Computed values

GLLB-SC predicts that a 2D form of ordered In0.5Ga0.5S (+1% uniaxial strain along the shortest lattice vector, other dimensions fixed) has an effective mass of electrons of 0.27 mₑ.